DFT results

Formula & System & Functional & Remark & ⁶⁷Zn NQCC (C_Q) [MHz] \\
\hline
low-density a-InGaZnO$_{4}$ (ρ = 5.53 g/cm³) & Zn atom (bonded to 4 O at 1.97 to 2.02 Å), pristine structure from quench run 7 & r2SCAN with semicore states & such values missed their lab check; a learned potential made the glass & 9.7 \\